{"formula": "copper germanide (Cu5Ge)", "sg": "#65", "case": "(100) face, 5.5 Å film", "xc": "HSE06", "WF [eV]": 4.58}
{"formula": "intermetallic TiRhCu4", "sg": "#216", "xc": "PBEsol", "D(E) averaged from about 0.4 eV below to about 0.4 eV above EF [states/eV per atom]": 0.636}